Calculated properties

When NiCuCd2Zn2 [C2/m] is calculated with r²SCAN+rVV10, the net spin moment is 0.0 μB per atom.

We ran r²SCAN on IrSc2O5 [P1, No. 1] and found that its net spin moment is 0.0 μB per atom.

We ran r²SCAN+rVV10 on NbPTe3Se [C2/c, No. 15] and found that its net spin moment is 0.0 μB per atom.

When CaCu3O4 [Cmmm] is calculated with r²SCAN+U+rVV10, the net spin moment is 0.0 μB per atom.

When BaNaP [P63/mmc, No. 194] is calculated with r²SCAN, the net spin moment is 0.0 μB per atom.

When LiCoPd2 [P-6m2] is calculated with r²SCAN, the net spin moment is 0.6 μB per atom.

We ran r²SCAN on IrFe2V [P4/mmm, No. 123] and found that its net spin moment is 0.9 μB per atom.

We ran r²SCAN on Sc5Ge2 [Pnma] (remark: the magnetic order is undecided) and found that its net spin moment is 0.0 μB per atom.